Calculated properties

Ge(110), with one H on each top Ge atom, etch step (*Ge)(*GeH)2GeH + F2(g) → (*Ge)(*GeH)2GeF + HF(g) (F2 replacing H), 1.36 nm² cell; HSE06-D3(BJ)//r2SCAN+rVV10 (remark: its k-points omit Γ, so the gap may be too wide); calculated E_gap (thin slab, incl. surface states, before reaction): 2.47 eV; slab HOMO energy vs. vacuum before the reaction step: -5.13 eV; lowest unoccupied level of the slab relative to the vacuum level before reaction: -2.66 eV; calculated thin-slab band gap including surface states after the reaction step and removal of any gaseous product: 2.47 eV; E_HOMO − E_vac of the slab (after the step, any gaseous product desorbed): -5.36 eV; E_LUMO − E_vac of the slab (after the step, any gaseous product desorbed): -2.89 eV
Si(100)-(2×1):H (one H per dimer atom), reaction Si-H* + BCl3 → Si-Cl* + BHCl2 (ligand's swap with surface hydrogen), 1.18 nm² supercell; HSE06-D3(BJ)//r2SCAN+rVV10 (remark: its k-points omit Γ, so the gap may be too wide); calculated energy gap of the unreacted thin slab including surface states: 2.12 eV; slab HOMO energy vs. vacuum before reaction: -5.50 eV; slab LUMO energy relative to vacuum before the reaction step: -3.38 eV; calculated band gap of the thin slab at the transition state (surface states included): 2.00 eV; calculated thin-slab band gap including surface states after the reaction and removal of any gaseous product: 2.10 eV; E_HOMO − E_vac of the slab after the reaction step with any gaseous product removed: -5.72 eV
non-crystalline Si₃N₄ with surface concentrations [NH₂] = 4.3 nm⁻² and [NH] = 4.3 nm⁻², etch step (*N)Si(OH)3 + H2O(g) + H2O(g) → *NH + H2O(g) + Si(OH)4(g) (H2O breaking the last Si-N back bond, with a second H2O as the proton's relay; once the site has reacted with 2 H2O), Si site with initial Si-O bond lengths of 1.63, 1.64 and 1.64 Å and Si-N of 1.71 Å, cleavage of the 1.71 Å bond, 1.16 nm² surface cell; r2SCAN+rVV10 (remark: one patch of a glass that a learned potential made; one site of one small amorphous model; the surface is metastable, as it has a lower form); calculated E_gap (thin slab, incl. surface states, before reaction): 3.98 eV; calculated thin-slab band gap including surface states at the transition state: 4.10 eV
H-covered 4H-SiC(0001̄) with one adatom bound to each topmost C, etch step H2O2(g) → H2O (near the surface, with no covalent bond to it) + O (on the site's neighbour Si and a further C), with the surface's Si-C parted (the first reaction of H2O2 near the C-Si back bond of (*Si)3CH), 0.98 nm² surface cell; HSE06-D3(BJ)//r2SCAN+rVV10 (remark: a structure isn't fully relaxed; on the hexagonally stacked one of this polytype's two terraces); calculated thin-slab band gap including surface states at the transition state: 1.47 eV
(101) surface of α-cristobalite SiO₂ with 4.9 Q³ silanols per nm², reaction O-SiH2(NEt2)* + NH3 → O-SiH(NH2)(NEt2)* + H2 (co-reactant's ligand exchange; following O-H* + SiH2(NEt2)2 → O-SiH2(NEt2)* + HNEt2; the grafted Si is bonded to one O of the surface), 1.63 nm² supercell; HSE06-D3(BJ)//r2SCAN+rVV10; calculated energy gap of the unreacted thin slab including surface states: 6.03 eV; slab HOMO energy vs. vacuum before reaction: -6.91 eV; slab LUMO energy relative to vacuum before the reaction step: -0.88 eV; calculated band gap of the thin slab at the transition state (surface states included): 5.00 eV; calculated thin-slab band gap including surface states after the reaction and removal of any gaseous product: 5.06 eV; E_HOMO − E_vac of the slab after the reaction step with any gaseous product removed: -5.95 eV
Si₀.₅Ge₀.₅(100)-(2×1):Cl (one Cl per dimer atom), etch step (*Ge)GeCl3 + *Si-Cl → *Ge-*Si + GeCl4(g), where the two that stay were already bonded before the step (GeCl4 leaving, with a neighbour's Cl; once the site has reacted with 2 HCl), cleaving the 2.49 Å bond of the Ge initially bound to Cl (2.15, 2.15, 2.16 Å) and a second Ge (2.49 Å), 1.22 nm² slab cell; HSE06-D3(BJ)//r2SCAN+rVV10 (remark: includes the strain of a crowded layer; its k-points omit Γ, so the gap may be too wide; may include the relief of strain in an etched pit; one random arrangement of the alloy); calculated thin-slab band gap including surface states after the reaction step and removal of any gaseous product: 1.28 eV; E_HOMO − E_vac of the slab (after the step, any gaseous product desorbed): -6.16 eV; E_LUMO − E_vac of the slab (after the step, any gaseous product desorbed): -4.89 eV